crystal, space group, case, theory, result
Bi3Ba6O2, I4/mmm, -, r2SCAN+rVV10, formation energy -1.77 eV/atom
Al7As3S6, Cmc2_1, -, r2SCAN+rVV10, volume 22.4 Å³/atom
Cu4BaTe2, Cmmm, (130)-oriented surface, GGA-PBEsol, surface energy 0.44 J/m2
CaNaCsI3Br, Cmc2_1, -, r²SCAN, shear modulus 4 GPa; Young's modulus 12 GPa
mercury(II) iodide, Cmce, -, HSE06+D3, net magnetic moment 0.00 μB/atom
Al5Rh3Mg2, R-3m, -, r²SCAN, shear modulus 50 GPa; Young's modulus 133 GPa
PtIrW, Imm2, -, linear response in r2SCAN, electron-phonon coupling λ in r2SCAN 0.51
Th3SrSi8, P6/mmm, spin-orbit: if heavy, "Eliashberg theory (on r2SCAN's linear response, with PBEsol's spin-orbit correction)", "coherence length without defects in r2SCAN, with any correction for spin-orbit coupling 174 nm; spread of the superconducting gap over the Fermi surface in r2SCAN, with any correction for spin-orbit coupling 32 %; product of λ and the phonons' mean square energy in r2SCAN, with any correction for spin-orbit coupling 418 meV²"
InLiP, P-3m1, -, HSE, formation energy -0.52 eV/atom
BeNiSi, F-43m, "(210)-oriented surface, no spin", r²SCAN, surface energy 1.46 J/m2
Ag4Mg2Sr, I4/mmm, -, linear response in r2SCAN, electron-phonon coupling λ 0.28
4H-Ba0.5Sr0.5MnO3, -, -, r2SCAN+U, bulk modulus 137 GPa
YCuO2, P-6m2, -, r2SCAN+U, net magnetic moment 0.00 μB/atom
Rh3PbBiS2, R-3m, -, r²SCAN, bulk modulus 103 GPa
CuAlF5, C2/c, temperature: 300, HSE, share of the heat-carrying phonons' scattering that is by four-phonon collisions at 300 K by the Boltzmann equation in HSE06 21.8 %; free path beyond which half of the heat is carried at 300 K by the Boltzmann equation in HSE06 2.7 nm
gallium(III) nitride, P4_2/mnm, -, r²SCAN, lattice thermal conductivity in its best direction at 300 K by the Boltzmann equation in r2SCAN 197.92 W/(m K)